When TlCd2AgS4 (No. 121) is calculated with SOGGA, the enthalpy of formation is -0.35 eV atom⁻¹.

We ran PET-OMat-S (machine-learned potential) on Sn3Fe13 (No. 221) and found that its enthalpy of formation is 0.06 eV atom⁻¹.